DFT results

## SiN2 in Pa-3, Cd substituting for Si, 1 in 16
LDA results
total spin magnetic moment of the cell: 1.907 μB
maximum local spin moment: 0.235 μB

## Pd4Si in P4/nbm, (101) surface, 9.1 Å film
r²SCAN results
mean nearest-neighbor separation: 2.366 Å
z_max − z_min of the slab's atomic positions: 7.876 Å
minimum interatomic distance: 2.280 Å

## LaY₃As₄ in Cmmm, orthorhombic
GGA-PBEsol results
near-Fermi-level density of states (DOS, window half-width ≈ 0.4 eV): 0.131 states/eV per atom

## KNaLaNbO5 in P4/nmm, Ta substituting for Nb, 1 in 4
r²SCAN results
remark: doubtful
substitution energy E_sub: -0.58 eV

## K₂MgH₄Cr₂O₁₀ in P-1, triclinic, Cl replacing O (site 2 of 5), 1 in 20
HSE06 results
length of lattice vector a: 5.831 Å
b-axis length: 6.590 Å
cell parameter along the c axis: 7.747 Å
average distance from the dopant site to its nearest neighbor: 2.207 Å
ΔV/V (per-atom volumes): 4.952 %

## MgZrGa₆ in P4/mmm, tetragonal
HSE06 results
near-Fermi-level density of states (DOS, window half-width ≈ 0.4 eV): 0.311 states/eV per atom

## Ca2Ag2BiSb in Pmc21
SevenNet-l3i5 (machine-learned potential) results
formation energy: -0.62 eV atom⁻¹

## TiNb₂Mo in Fm-3m, cubic, Sn replacing Nb, 1 in 32
GGA-PBEsol results
near-Fermi-level density of states (DOS, window half-width ≈ 0.4 eV): 1.282 states/eV per atom

## TaNb₂Se₃ in R32, rhombohedral
r²SCAN results
Debye temperature derived from elastic moduli: 380.9 K

## La₅PAs₄ in Immm, orthorhombic, (100) facet, 6.5 Å film
HSE03+SOC results
remark: doubtful: this k-mesh is coarse for a metal
work function φ: 3.36 eV

## LiCdPSe₄ in I-4, tetragonal, (100) facet, 15.4 Å film
r²SCAN results
γ_surf: 0.25 J m-2

## Ba₅AuAg₄ in P4/mmm, tetragonal
r²SCAN results
volume: 33.5 Å^3/atom

## Zn₂Cl₃Br in Pmm2, orthorhombic, Sb replacing Zn (next to 2 Br and 2 Cl), 1 in 8
vdW-DF-cx results
substitution energy E_sub: 2.60 eV

## Pd12CuIn3 in P4/mmm, Cd substituting for Pd (site 1 of 5), 1 in 24
LDA results
near-Fermi-level density of states (DOS, window half-width ≈ 0.4 eV): 0.736 states/eV per atom

## Nb₂WMo in P4/mmm, tetragonal
r2SCAN+SOC results
near-Fermi-level density of states (DOS, window half-width ≈ 0.4 eV): 0.650 states/eV per atom

## MgCaO₂ in Pmmn, orthorhombic
GGA-PBEsol results
K0: 132 GPa

## HfZr₂S₃Te₃ in P1, triclinic, ultrathin sheet, 1 layer
rVV10 results
mean nearest-neighbor separation: 2.660 Å
thickness t measured between outermost atomic centres: 3.934 Å
length of lattice vector a: 3.801 Å
b-axis length: 10.17 Å

## BaPtAuBi₂, (100) thin film, about 10 Å thick (on the ordered crystal's own axes), with Sb for the outermost Bi
r²SCAN results
near-Fermi-level density of states (DOS, window half-width ≈ 0.2 eV): 0.361 states/eV per atom

## PdNi₄ in I4/mmm, tetragonal, (101) facet, 10.1 Å film
PET-OMat-S (machine-learned potential) results
γ_surf: 2.08 J m-2

## nickel monosilicide, (001) thin film, about 8 Å thick, with Co for the outermost Ni
r²SCAN results
near-Fermi-level density of states (DOS, window half-width ≈ 0.2 eV): 0.402 states/eV per atom

## Rb₂NaRuF₆ in Fm-3m, cubic, (110) facet, 6.0 Å film
SevenNet-0 (machine-learned potential) results
γ_surf: 0.36 J m-2

## TaW₂B₆ in R-3m, rhombohedral
LDA (VWN) results
near-Fermi-level density of states (DOS, window half-width ≈ 0.4 eV): 0.330 states/eV per atom

## V₃CoNi₂Si₃ in P3m1, trigonal, (11-20) facet, 5.6 Å film
r2SCAN+rVV10 results
γ_surf: 1.91 J m-2

## bismuth pyrotitanate in C2/m, monoclinic
vdW-DF3-opt2 results
hole eff. mass (directional harmonic avg.): 2.502 m0

## Ni₆Cu₃Sn₂Sb in P-3m1, trigonal, (10-10) facet, 10.8 Å film
optPBE-vdW results
remark: doubtful: it includes the strain energy of another functional's geometry
γ_surf: 1.34 J m-2

## V6FeIr in Pm-3, Al substituting for Fe, 1 in 4
r²SCAN results
length of lattice vector a: 4.711 Å
avg. dopant–NN distance (12 neighbors): 2.683 Å
ΔV/V (per-atom volumes): 1.286 %

## Ti₂GaC MAX phase in P6₃/mmc, hexagonal, Pb replacing Ti, 1 in 16
PET-MAD-S 1.6 (machine-learned potential) results
substitution energy E_sub: 4.71 eV

## Al₂InGaN₄ in I-4, tetragonal
BLYP+D3(BJ) results
ΔH_mix relative to In₃GaN₄ (I-42m) and Al₃GaN₄ (I-42m): 25.69 meV per atom

## RuPdO₄, (010) thin film, about 10 Å thick ({110} on the underlying tetragonal axes), with S for the outermost O
GGA-PBEsol results
near-Fermi-level density of states (DOS, window half-width ≈ 0.2 eV): 0.842 states/eV per atom

## AuSnBi2 in Pmmn
PBEsol+D3(BJ) results
theoretical band gap: 0.00 eV

## Mg₂SeI₂ in P-3m1, trigonal, ultrathin sheet, 1 layer
SevenNet-l3i5+D3(BJ) (machine-learned potential) results
formation energy: -1.26 eV atom⁻¹

## TiV₂Mn in Immm, orthorhombic, neutral vanadium antisite on the Mn site, 36-atom cell
LDA results
near-Fermi-level density of states (DOS, window half-width ≈ 0.4 eV): 1.101 states/eV per atom